Simulation summary

Compound; Symmetry; System; Theory; Remark; Result
Ga₂Hf₅N₃; R3̄m, #166; (011̄2) surface plane; the study of adsorption in HSE06+D4 (starting from r2SCAN's structures); -; ΔE_ads(CO) at the HSE06-D4 level -1.53 eV
Ba₃NaNbO₆; R3̄c, #167; -; r2SCAN; -; calculated band gap 3.62 eV
cubic perovskite strontium cobaltite; Pm3̄m, #221; (211) surface plane; r2SCAN; -; WF 5.65 eV
Cu₂Hf; P6/mmm, #191; (101̄1) surface plane; r2SCAN; -; non-dissociative H₂O adsorption energy with the r2SCAN functional -0.93 eV
O₁₆Sr₂Zr₇; R3̄, #148; -; r2SCAN0; -; volume per atom 12.6 A^3/atom
PdSSn; P2₁3, #198; (210) surface plane; r2SCAN; -; γ_surf 0.91 J/m2
Al₃BGa₁₂P₁₆; I4̄3m, #217; -; r2SCANh; -; ΔE_f -0.55 eV per atom
ordered Hf₀.₇₅Zr₀.₂₅N; P6₃/mmc, #194; Se interstitial defect; r2SCAN; -; change in total magnetic moment of the cell on adding one Se atom 0.00 μ_B
HfVB4; P6/mmm; dilute Sn solute; PBEsol; -; "ΔH_sol(Sn on Hf site) 3.74 eV; solution energy of Sn on the Hf site at saturation 3.74 eV; volume change per Sn atom substituting for Hf 2.8 Å³"
ErF₆Mo; Fm3̄m, #225; -; r2SCAN+U; -; volume per atom 18.5 A^3/atom
AgB₇Ga₂₄N₃₂; P1, #1; -; r2SCANh; -; volume per atom 10.4 A^3/atom
O₄SeTe; Ima2, #46; Bi substituting for Te; r2SCAN, against HSE06's band edges; -; "acceptor ionisation energy (E_A − E_V) 0.75 eV; depth of the defect's deepest level from the nearer band edge 0.75 eV"
zinc-blende GeSi; F-43m; -; HSE06; -; calculated smallest direct band-gap energy E_g,dir 2.54 eV
Ge₁₅O₄₈Sr₁₆Ti; Fm3̄m, #225; (110) surface plane; r2SCAN; may be polar; γ_surf 1.57 J/m2
3R-NbS2; R3m; (11-20) surface; r2SCAN+rVV10; -; γ_surf 1.41 J/m2
Bi₂Pb₂Se₅; P3̄m1, #164; -; HSE06; -; calculated smallest direct band-gap energy E_g,dir 0.74 eV
Co2AlGe2; P-3m1; (0001) surface, no spin; r2SCAN; -; WF 4.89 eV
GaGe₂Li₅O₈; Cc, #9; -; HSE06; -; "ρ 3.71 g/cm^3; E_hull (compound itself excluded from the hull) -2 meV/atom"
Al₃ZnZr₂; R3̄m, #166; (011̄5) surface plane; r2SCAN; -; γ_surf 1.93 J/m2
Sb₃Sc₄; I4̄3d, #220; -; r2SCAN; -; magnetic moment 0.42 μ_B/atom
BeHg₃Se₄; I4̄2m, #121; -; r2SCAN+rVV10, without spin-orbit coupling, at 300 K; -; "electron density-of-states effective mass 0.04 m_0; density of states effective mass of holes m_dh 1.06 m_0"
Bi3AsSe3; R3m; (11-20) surface; r2SCAN; -; WF 4.56 eV
MoScSi; Pnma, #62; (101) surface plane; RPBE; -; RPBE-calculated adsorption energy E_ads for CO -2.648 eV
C₅TaTi₄; I4/m, #87; -; r2SCAN; -; "surface energy γ of the lowest-energy face in its most stable termination at the carbon-rich limit 1.71 J/m2; C-rich-limit work function ϕ of the energetically favoured termination of the easiest-to-form face 4.08 eV"